First-principles data

Within r2SCAN, a Ga atom (bonded to 5 O; 3.14 Å from the defect) at an O vacancy (charge +2; the missing O was bonded to 1 In and 2 Ga; nearest metals Ga at 2.4 Å, Ga at 2.6 Å, In at 2.6 Å, In at 3.0 Å and Ga at 3.1 Å) in amorphous In-Ga mixed oxide with a molar In-to-Ga ratio of 1:5 (remark: not checked against measurements; a learned potential made the glass; includes a lasting rearrangement of the glass; without the cell's charged background, about 0.2 eV higher per unit of positive charge; with the core hole its sign may differ) is found to have a ΔEB(Ga 1s, initial state) with respect to the pristine-film Ga average of 0.01 eV and a change in the atom's initial-state Ga 1s binding energy on introducing the defect of -0.01 eV.
An ordered monolayer of the alkene C8H8 (C-H* + R-CH=CH2 → C-CH2CH2R*, R = phenyl) on H-terminated diamond(111), with one H on each top C atom was studied in BEEF-vdW on rev-vdW-DF2 geometries (remark: this kind of calculation missed its lab check), where its packing density with the lowest energy per molecule among 3.65, 4.56 and 5.21 equals 4.56 molecules/nm².
the cleavage of the W–O bond by aqueous F⁻ in the WO2(OH)-OWO2OH cluster model of WO3 (microsolvated by 6 extra waters, 1 mol/L etchant, metal binds the entering ligand first) was studied in ωB97M-V/SMD//B3LYP-D4 (remark: this method missed its lab check; includes the metal's uptake of water; the metal may hold too few waters; forms with a further bridge, which can be much lower, were left out), where its Gibbs free energy of association of the separated reactants into the reactant complex at 25 °C equals -78.0 kJ mol⁻¹, its first transition-state free energy referenced to the reactants at infinite separation (tungsten–fluorine bond formation, 25 °C) equals -55.3 kJ mol⁻¹, its intermediate free energy referenced to the free reactants (bond not yet broken, entering group other than water bonded to the metal, 25 °C) equals -103.5 kJ mol⁻¹, its ΔG of TS2 vs. separated reactants (W–O cleavage, 25 °C) equals -57.5 kJ mol⁻¹ and its free energy of the product complex with respect to the isolated reactants at 25 °C equals -74.2 kJ mol⁻¹.
Within rev-vdW-DF2, SiBr3N(CH3)2 adsorbed at the Si-terminated ZrSi2(021) surface, indexed with c < a < b (remark: this method missed its lab check on binding energies) is found to have a free energy of adsorption with harmonic vibrational contributions at 200 °C and 10 Pa of 0.66 eV, a free energy of adsorption with harmonic vibrational contributions at 300 °C and 10 Pa of 0.94 eV and a free energy of adsorption with harmonic vibrational contributions at 400 °C and 10 Pa of 1.22 eV.
Pb_Te in free-standing monolayer 2H-MoTe2 was studied in r2SCAN+rVV10, where its stable defect charge q (EF = midgap) equals 0.00 e.
a CuInP2S6-type monolayer of AgScP2Se6 (relaxed from a polar start, dipole pointing up) was studied in LDA (remark: not checked against measurements; it has no polar well), where its unit-cell parameter equals 6.328 Å, its thickness between the outermost atomic planes equals 3.49 Å and its vacuum-to-vacuum electrostatic potential step (top minus bottom) equals 0.000 V.
Within r2SCAN, Sb-doped Σ11 (332)[1-10] symmetric tilt grain boundary in bcc Mo (Mo-site substitution at the site of greatest compression, GB area per solute 0.93 nm²) (remark: this method missed its lab check) is found to have an energy of the segregated solute minus that of the solute on a substitutional site in bulk Mo of 0.17 eV.
The Al_Si-Na_i complex in alpha-quartz SiO2 (P3221) (charge +1, spin 1/2, about C1 symmetry, nucleus: O with 1 Si at 1.68 Å and 1 Al at 1.81 Å, with the most spin) was studied in DD-PBE0 on HSE06 geometries (remark: HSE06, which gave the structure, may spread the hole too far), where its isotropic part of the ¹⁷O hyperfine tensor equals -60.4 MHz, its ¹⁷O dipolar hyperfine coupling T (A∥ = a_iso + 2T) equals -121 MHz, its ¹⁷O quadrupole coupling constant equals -13.0 MHz and its net unpaired spin inside the atomic Voronoi polyhedron equals 0.785 electrons.
Within PBEsol, a gold adatom on rhodium (110) (remark: the same calculation in r2SCAN+rVV10 missed its lab check on barriers) is found to have an Ed (hopping, easiest direction) of 0.615 eV, a hopping diffusion barrier along the second easiest direction of 1.164 eV and an exchange-mechanism migration barrier of the adatom at the surface of 1.076 eV.
Within HSE06 on r2SCAN geometries, a Ga atom (bonded to 4 O; 3.87 Å from the defect) at interstitial H (charge -1; as H on metal; nearest metals Zn at 1.5 Å, Zn at 2.0 Å, Zn at 2.7 Å, Zn at 2.8 Å and Zn at 3.0 Å) in amorphous Ga-Zn mixed oxide with a molar Ga-to-Zn ratio of 1:5 (remark: such values missed their lab check; a learned potential made the glass; usually not the lowest form at this charge; the sign means little, as η is near 1) is found to have a ⁷¹Ga quadrupolar coupling constant C_Q of 14.1 MHz.
SiHCl3 + SiF4 → SiHCl2F + SiClF3 (gas-phase ligand exchange) was studied in transition-state theory with Eckart tunneling on r2SCAN-D4//ωB97X-D3(BJ) (remark: not checked against measurements), where its log10(k∞/cm³ molecule⁻¹ s⁻¹) at 100 °C equals -36.5, its log10(k∞/cm³ molecule⁻¹ s⁻¹) at 200 °C equals -31.8, its log10(k∞/cm³ molecule⁻¹ s⁻¹) at 300 °C equals -28.7 and its log10(k∞/cm³ molecule⁻¹ s⁻¹) at 400 °C equals -26.5.
Within r2SCAN, Ge segregant at the Σ11 (113)[1-10] STGB in fcc Cu (solute concentration at the boundary of 1 atom/0.85 nm²) (remark: only its sign was checked against measurements) is found to have a Δ(2γ_int) per solute atom in the Rice-Wang model, solute at its most stable site on either fracture surface (negative = embrittling) of -0.80 eV and a work of separation with solute minus that without, per area (solute at the most stable site of either fracture surface) of -0.15 J m⁻².